Computed values

formula	space group	functional	remark	energy of mixing from In3GaSb4 and In3AlSb4 in the I-42m structure [meV/atom]
orthorhombic ordered In0.75Al0.125Ga0.125Sb	Amm2, no. 38	DFT-HSE06	doubtful: it includes the strain energy of another functional's geometry	-0.006